First-principles data

According to HISS, the (C_O + Sn_Hf) complex in monoclinic HfO2 (P21/c, No. 14) (at the O site with 4 Hf neighbors (average distance 2.20 Å), spin moment 1 μB in the -1 charge state and 0 μB in the -2 charge state) (remark: one charge is never the lowest (negative U); the host also self-traps holes; such barriers missed their lab check, and real ones can be far lower) has a Marcus barrier for hole capture in charge state -2 of 1.69 eV.
At the PBEsol on HSE06 geometries level, the (Mg_Ga + Mg_Ga) complex in β-Ga2O3 (C2/m, No. 12) (charge +1, spin 3/2, on the Ga site with 6 O at a mean 2.00 Å and the Ga site with 6 O at a mean 2.00 Å, about C1 symmetry, nucleus: O with 2 Ga at 1.90 Å and 1 Mg at 2.11 Å, 4.93 Å from the atom with the most spin) shows an isotropic part of the ¹⁷O hyperfine tensor of -11.0 MHz, an A_dip(¹⁷O) (A∥ = A_iso + 2A_dip) of -23.2 MHz, an oxygen-17 quadrupole coupling constant (QCC) of -3.71 MHz and a net unpaired spin inside the atomic Voronoi polyhedron of 0.451 electrons.
At the r2SCAN level, B on Si's site at the Si core of the Frank partial of vacancy type in SiC (P63mc) (4H polytype, Burgers vector 1/4[0001], line along ⟨11-20⟩, fault plane (0001), lowest core structure found, one defect per 12.3 Å of line) (remark: this method missed its lab check in Si) shows a binding energy to the dislocation (positive = attractive) for a mid-gap Fermi level, charge state +1 at the core and -1 in the bulk of 1.10 eV, a defect–dislocation interaction energy at defect charge q = 0, with attraction counted as positive of 2.47 eV and a defect–dislocation interaction energy at defect charge q = -1, with attraction counted as positive of 1.08 eV.
According to transition-state theory on rev-vdW-DF2//r²SCAN+rVV10, the reaction Si-H* + Mg(EtCp)2 → Si-Mg(EtCp)* + EtCpH (ligand exchange on a hydrogen-ended surface) on Si(100)-(2×1), with one H on each dimer atom (1.18 nm² cell) (remark: not checked against measurements) has a log10(k/s⁻¹) from the adsorbed state at 100 °C of -2.7, a log10(k/s⁻¹) from the adsorbed state at 200 °C of 0.6, a log10(k/s⁻¹) from the adsorbed state at 300 °C of 2.7 and a log10(k/s⁻¹) from the adsorbed state at 400 °C of 4.2.
At the r²SCAN+rVV10 level, the etch step (*Ge)2(*GeH)Ge(NH2) + HCl(g) → (*Ge)2GeCl(NH2) + *GeH2 (HCl breaking the Ge-Ge dimer bond) on Ge(100)-(2×1):H with one H per dimer atom (in-plane cell area of 1.28 nm²) (remark: its k-points omit Γ, so the gap may be too wide) shows a calculated band gap of the thin slab before the reaction step, including surface states of 1.39 eV, a calculated HOMO–LUMO gap of the thin slab at the transition state, including surface states of 1.39 eV and a calculated gap between the highest occupied and lowest unoccupied levels of the thin slab with adsorbed products, including surface states of 1.49 eV.
At the r2SCAN level, the (Hf_Y + V_O) complex in cubic Y2O3 (Ia-3, No. 206) (charge state +1, at the Y site coordinated by 6 O at 2.25–2.33 Å) (remark: such values missed their lab check) shows an initial-state O 1s core-level binding energy shift relative to the pristine crystal for an atom 3.6 Å from the defect center (higher value of 2 inequivalent site types at that distance) of 0.30 eV, a defect-induced change in the 1s binding energy of one oxygen atom 3.8 Å from the center of the defect (initial-state model, relative to the perfect crystal) of 0.26 eV and a defect-induced change in the 1s binding energy of one oxygen atom 4.6 Å from the center of the defect (initial-state model, relative to the perfect crystal) of 0.19 eV.
According to DD-PBE0 on r²SCAN geometries, interstitially incorporated Ru in amorphous WO3 (average of the lowest-energy sites of the cells) (remark: not checked against measurements; a learned potential made the glass) has an ε(4+/3+) − E_v of 2.32 eV.
According to HSE06 on r²SCAN+rVV10 geometries, a polar o-phase (Pca21) ZrO2 (110) film with 8 layers of metal ions and vacuum on both sides (polar axis: c, substitution: 3 O → 2 N, substitutions per face per cell: 1, cell area: 37 Å²) (remark: not checked against measurements; the k-mesh can miss a band edge) has an E_ea relative to the bulk conduction-band edge (mean of both sides) of 0.66 eV.
At the r²SCAN molecular dynamics level, one impact of a neutral 50 eV Ar atom on β-Si3N4(0001) with 6.0 NH2 and 6.0 NH per nm² (incident along the normal, aimed at a point 0.1 Å from the highest Si atom, on a line that passes 0.52 Å from H 0.9 Å above the top and 0.98 Å from N at the top, slab at 0 K, at the moment of the greatest force on the projectile) (remark: one trajectory, not a mean) shows a F_projectile of 37.1 eV/Å, a d(projectile–nearest Si) of 1.58 Å, a projectile depth below the topmost host atom (negative if above) of 0.17 Å and a projectile kinetic energy of 10.02 eV.
At the DD-r²SCAN level, the (C_Al + Mg_Al) complex in α-Al2O3 (R-3c, No. 167) (energetically preferred configuration in each charge state) (remark: not checked against measurements) shows an ε(0/-) − E_v of 6.07 eV, a pressure coefficient of ε(0/-1) − E_V of -9 meV/GPa and a rate of change with pressure of E_C − E_T for the (0/-1) level of 59 meV/GPa.
According to rev-vdW-DF2, PF3 adsorbed on Si-terminated IrSi(011) (axes b < a < c) precovered with 10.2 P per nm² (A = 1.57 nm²) (remark: the surface itself rearranges; the layer rearranges into a higher form than its reference, and a lower one may exist) has a minimum P(ads)-P(surf) bond distance of 2.37 Å, a nearest-neighbour P_ads–Si_surf distance of 2.40 Å and a longest fluorine-phosphorus bond length in the adsorbate of 1.65 Å.
At the HSE06 level, oxygen vacancy (V_O) close to the interface between amorphous HfO2 and amorphous In2O3 (2.0 Å from interface 1 in a-HfO2, coordinated by 3 Hf and 1 In) (remark: one site in one model; one charge is only metastable; a lower state of another sort isn't counted; not converged with the cell's size; a lower structure may be missing; this method missed its lab check; includes rebonding) shows a mass-weighted displacement ΔQ between charge states +2 and 0 of 9.6 amu^½ Å.
According to LAK on r²SCAN geometries, an O atom (bonded to 3 Ga; 2.70 Å from the defect) at an O vacancy (charge +2; the missing O was bonded to 3 Ga; nearest metals Ga at 1.6 Å, Ga at 2.3 Å, Ga at 3.0 Å, Ga at 3.2 Å and Ga at 3.3 Å) in amorphous InGaZnO_x (In/Ga/Zn molar ratio 1/4/1) (remark: such values missed their lab check; a learned potential made the glass; includes a lasting rearrangement of the glass) has a ¹⁷O quadrupole coupling constant (C_Q) of 5.19 MHz.
According to PBEsol ΔSCF on r²SCAN+rVV10 geometries, a C atom (in C2H5; bonded to 3 H and C) of the adsorbed product of the step ZnEt2 → ZnEt* + Et* on bare r-TiO2(110) (rutile phase) (at a coverage of 0.87/nm²) (remark: not checked against measurements; the product may have lower forms) has a ΔBE(C 1s) relative to the C bonded to 3 H and C in gaseous diethylzinc of -0.56 eV.
At the r2SCAN level, a Zn atom (bonded to 4 O; 3.24 Å from the defect) at an O vacancy (charge +2; the missing O was bonded to 2 Ga and 1 Zn; nearest metals Zn at 2.2 Å, In at 2.5 Å, Ga at 2.7 Å, Ga at 3.0 Å and Zn at 3.2 Å) in amorphous InGaZnO_x (In/Ga/Zn molar ratio 2/3/1) (remark: not checked against measurements; a learned potential made the glass; without the cell's charged background, about 0.2 eV higher per unit of positive charge; with the core hole its sign may differ) shows a Zn 1s XPS binding energy shift (initial-state approximation) referenced to the mean of all Zn sites in the defect-free film of -0.14 eV and an initial-state Zn 1s core-level shift (CLS) from the same atom's binding energy in the pristine structure of -0.12 eV.
At the PBEsol on r²SCAN geometries level, the recoil ejection of Br from the surface of initially bare Ru(0001), then modified (added Br: 1.3 per nm²) (kick along the outward normal to the Br atom, which has 3 Br-Ru bonds to the surface and is outermost, 0.76 nm² cell at 0 K) (remark: the same calculation in r2SCAN missed its lab check on differences between elements' cohesive energies) shows an energy cost of removing a neutral bromine atom with all atomic positions fixed of 4.04 eV.